rutile TiO2 with 2 Al_Ti and 1 V_O per 16-f.u. cell, most stable configuration found, (110)-oriented film, +1% in-plane biaxial strain, Cm symmetry; HSE06 on r²SCAN+rVV10 geometries (remark: not checked against measurements; the rutile cell can't hold a distortion that may lower it; for one orientation of the dopants); calculated band gap: 3.52 eV
Ta2O5 (amorphous), reaction Ta-O + NH3 → Ta-NH2 + H-O of one molecule with one Ta-O bond, at the transition state for one representative 2.13 Å Ta–O bond, attacked Ta coordinated by 6 O, leaving O by 3 Ta at 98° and 147° to that bond; r²SCAN+rVV10 (remark: a learned potential made the glass; the attacked bond doesn't fully break); Bader charge on the attacked Ta atom: 2.88 e; partial charge (Bader) on the leaving O: -1.32 e; Bader charge on the N atom of the molecule: -1.32 e; Bader effective charge of the H atom that undergoes transfer: 0.62 e
TaN [P-6m2], interstitial He, most stable site, He next to 3 N and 6 Ta, He taken from He gas; PBEsol on rescaled r²SCAN geometries (remark: not checked against measurements); solution energy E_sol excluding zero-point energy: 4.93 eV; ΔE_sol (with r2SCAN ZPE correction): 5.10 eV
an O vacancy near the interface of amorphous SiO2 on amorphous InGaZnO4 (model 2), 3.0 Å into the amorphous SiO2 from interface 2, at a site bonded to 2 Si; HISS (remark: one site in one model; shallow levels aren't counted; a nearby site is lower; a lower state of another sort isn't counted); lowest-formation-energy charge state with the Fermi level at the valence band edge of amorphous InGaZnO4: 2 e; q at EF = E_CBM of amorphous InGaZnO4: 0.00 e